Calculated properties

Q: What does PBEsol give for Au self-diffusion in bulk fcc Au (remark: the same calculation in r2SCAN missed its lab check)?
A: The Au monovacancy formation energy is 0.62 eV and the energy required to form an Au self-interstitial is 3.86 eV.